| Compound | System | Method | Ni site-projected magnetic moment inside the PAW augmentation sphere, defect charge -3 [μB] |
|---|---|---|---|
| zircon-type HfSiO4 | Ni_Hf | DFT (r2SCAN) | 1.03 |